Calculated properties

SnGeSe4 (space group P2/m), 2D sheet, 2-layer stack / LDA (remark: doubtful) / work function: 6.00 eV
Ni2GeSi (space group Pmc21), (010) slab, 11.3 Å thick film / optB86b-vdW / work function: 4.55 eV
Au (space group Fm-3m), (001) surface, 6.1 Å film / optB88-vdW / work function: 5.48 eV; vs observed: work function 5.47 eV (fcc, single crystal, (001) face)
C40 CrSi2 (space group P6222), (0001) slab, 8.5 Å thick film / PBE (remark: doubtful) / work function: 4.23 eV; vs observed: CrSi2 (P6222): work function 3.9 eV (approximate mid-value of reported values)
Si3CGe2 (space group I-4m2), (100) surface, 5.4 Å film / PBE / work function: 4.90 eV
Mg3Sc, (111) film, about 8 Å thick, with Pt for the outermost Mg / PBE / work function: 3.74 eV
LaSbTe (space group P4/nmm), (100) slab, 4.4 Å thick film / LDA / work function: 5.05 eV
Ni2Fe3 (space group I4/mmm), (110) slab, 5.3 Å thick film / PBEsol / work function: 4.30 eV